At the ωB97X-D3(BJ) level, the reactant complex of the gas-phase abstraction Ir(acac)(cod) + CH3 → Ir(cyclo[CH2CH2CHCHCH2CHCHCH])(acac) + CH4 (doublet; acac: acetylacetonate, cod: 1,5-cyclooctadiene) shows a C-H distance (bond that the reaction breaks) of 1.10 Å, a C-H Mayer bond order (bond that the reaction breaks) of 0.94, a C-H distance (bond that the reaction forms) of 2.96 Å and a C-H Mayer bond order (bond that the reaction forms) of 0.00.

At the ωB97X-D3(BJ) level, the reactant complex of the gas-phase abstraction Mo(PhEt)2 + CH3 → Mo(cyclo[C(CHCH3)CHCHCHCHCH])(PhEt) + CH4 (doublet; PhEt: ethylbenzene) shows a C-H distance (bond that the reaction breaks) of 1.10 Å, a C-H Mayer bond order (bond that the reaction breaks) of 0.94, a C-H distance (bond that the reaction forms) of 4.79 Å and a C-H Mayer bond order (bond that the reaction forms) of 0.00.

At the ωB97X-D3(BJ) level, the product complex of the gas-phase abstraction Cu(dmap)2 + OH → Cu(CH3N(CH2)CH2CH(CH3)O)(dmap) + H2O (singlet; dmap: 1-dimethylamino-2-propoxide) shows a C-H distance (bond that the reaction breaks) of 4.06 Å, a C-H Mayer bond order (bond that the reaction breaks) of 0.00, a O-H distance (bond that the reaction forms) of 0.96 Å and a O-H Mayer bond order (bond that the reaction forms) of 0.99.

According to ωB97X-D3(BJ), the reactant complex of the gas-phase abstraction Pt(CH3)3Cp + NH2 → Pt(CH2)(CH3)2Cp + NH3 (spin doublet) has a C-H distance (bond that the reaction breaks) of 1.10 Å, a C-H Mayer bond order (bond that the reaction breaks) of 0.95, a N-H distance (bond that the reaction forms) of 2.98 Å and a N-H Mayer bond order (bond that the reaction forms) of 0.00.

At the ωB97X-D3(BJ) level, the reactant complex of the gas-phase abstraction Rh(EtCp)(chd) + OH → Rh(cyclo[CH2CHCHCHCHCH])(EtCp) + H2O (doublet; chd: 1,3-cyclohexadiene) shows a C-H distance (bond that the reaction breaks) of 1.10 Å, a C-H Mayer bond order (bond that the reaction breaks) of 0.92, a O-H distance (bond that the reaction forms) of 2.33 Å and a O-H Mayer bond order (bond that the reaction forms) of 0.00.

At the ωB97X-D3(BJ) level, the gas-phase abstraction W((CH3)3CN)2(N(CH3)2)2 + OH → W(CH3C(CH2)(CH3)N)((CH3)3CN)(N(CH3)2)2 + H2O shows a C-H distance (reacting bond in the first reactant) of 1.10 Å, a C-H Mayer bond order (reacting bond in the first reactant) of 0.96, a Hirshfeld charge on the W in the first reactant of 0.65 e and a Hirshfeld charge on the C at the reaction site in the first reactant of -0.12 e.

According to ωB97X-D3(BJ), the exit-channel complex of the gas-phase In(CH$_3$)$_3$ + NH$_2$ → In(CH$_2$)(CH$_3$)$_2$ + NH$_3$ abstraction (spin doublet) has a C-H distance (bond that the reaction breaks) of 3.19 Å, a C-H Mayer bond order (bond that the reaction breaks) of 0.00, a N-H distance (bond that the reaction forms) of 1.01 Å and a N-H Mayer bond order (bond that the reaction forms) of 0.97.

According to ωB97X-D3(BJ), the gas-phase abstraction SiH(N(CH3)2)3 + Cl → SiH(N(CH2)(CH3))(N(CH3)2)2 + HCl has a C-H distance (reacting bond in the first reactant) of 1.10 Å, a C-H Mayer bond order (reacting bond in the first reactant) of 0.95 and a Hirshfeld charge on the C at the reaction site in the first reactant of -0.06 e.

According to ωB97X-D3(BJ), the gas-phase abstraction Si(CH3)3(N(CH3)2) + NH2 → Si(CH3)3(N(CH2)(CH3)) + NH3 has a C-H distance (reacting bond in the first reactant) of 1.10 Å, a C-H Mayer bond order (reacting bond in the first reactant) of 0.96 and a Hirshfeld charge on the C at the reaction site in the first reactant of -0.07 e.

According to ωB97X-D3(BJ), the abstraction transition state of Nb(CH$_3$O)$_5$(g) + O(g) → Nb(CH$_3$O)$_4$(HCHO)(g) + OH(g) (on the triplet surface) has a C-H distance (breaking bond) of 1.21 Å, a C-H Mayer bond order (breaking bond) of 0.71, a O-H distance (forming bond) of 1.47 Å and a O-H Mayer bond order (forming bond) of 0.26.

At the ωB97X-D3(BJ) level, the gas-phase transition state leading from RhH(PF$_3$)$_3$ and CH$_4$ to the oxidative-addition product RhH$_2$(CH$_3$)(PF$_3$)$_3$ (along the singlet reaction coordinate) shows a C-H distance (breaking bond) of 1.61 Å, a C-H Mayer bond order (breaking bond) of 0.31, a Rh-C distance (forming bond) of 2.22 Å, a Rh-C Mayer bond order (forming bond) of 0.71, a Rh-H distance (forming bond) of 1.59 Å and a Rh-H Mayer bond order (forming bond) of 0.66.

According to ωB97X-D3(BJ), the abstraction transition state of AlH(CH$_3$)$_2$(g) + Br(g) → AlH(CH$_2$)(CH$_3$)(g) + HBr(g) (S = 1/2 pathway) has a C-H distance (breaking bond) of 2.14 Å, a C-H Mayer bond order (breaking bond) of 0.09, a Br-H distance (forming bond) of 1.45 Å and a Br-H Mayer bond order (forming bond) of 0.88.